DFT results

TaSi2 (P6222), N trapped at a vacancy of Si, N next to 1 Si and 2 Ta by r2SCAN => vibrational energy ħω of N in the fixed host (lowest of three modes) 46 meV, vibrational energy ħω of N in the fixed host (middle of three modes) 64 meV, vibrational energy ħω of N in the fixed host (highest of three modes) 80 meV
TiC (titanium monocarbide) (No. 225), nitrogen trapped by the carbon vacancy, N coordinated by 6 Ti by r2SCAN => vibrational energy ħω of N in the fixed host (lowest of three modes) 64 meV, vibrational energy ħω of N in the fixed host (middle of three modes) 64 meV, vibrational energy ħω of N in the fixed host (highest of three modes) 64 meV